Calculated properties

According to r2SCAN+rVV10 shifted to the HSE06 gap, C30H44S4 in P-1 has a refractive index at 589 nm (at 48° from c) of 1.63, a refractive index at 589 nm (at 36° from b) of 1.90 and a refractive index at 589 nm (at 42° from a) of 2.02. At the r2SCAN shifted to the HSE06 gap level, Rb2MgZn2S4 in C2/m shows a refractive index at 589 nm (at 3° from c) of 2.12, a refractive index at 589 nm (along b) of 2.16 and a refractive index at 589 nm (nearly perpendicular to the bc plane) of 2.20. According to r2SCAN+rVV10 shifted to the HSE06 gap, TiSnSe3 in Pnma has a refractive index at 589 nm (along a) of 4.02, a refractive index at 589 nm (along b) of 3.65 and a refractive index at 589 nm (along c) of 3.53. At the r2SCAN+rVV10 shifted to the HSE06 gap level, Rb2AgCdBr5 in Cmc2_1 shows a refractive index at 589 nm (along a) of 1.89, a refractive index at 589 nm (along b) of 1.88 and a refractive index at 589 nm (along c) of 1.87.